CdHgTe2 in P4/nmm, 4 + 4 superlattice | HSE06 | mean density of states in a window of roughly ±0.4 eV centred on EF 0.412 states/eV per atom
orthorhombic Ru2Si in Pnma, orthorhombic | MS-PBEl | mean density of states in a window of roughly ±0.4 eV centred on EF 0.738 states/eV per atom
ZrTa2N in P4/nmm | BEEF-vdW | mean density of states in a window of roughly ±0.4 eV centred on EF 0.684 states/eV per atom
cubic CdMgMo6 in Pm-3, cubic, superlattice with a 1 + 1 repeat | r²SCAN+D3(BJ)-ATM+SOC (remark: doubtful: the average over energy may be far from the value at the Fermi level itself, and can even change the other way) | mean density of states in a window of roughly ±0.4 eV centred on EF 0.519 states/eV per atom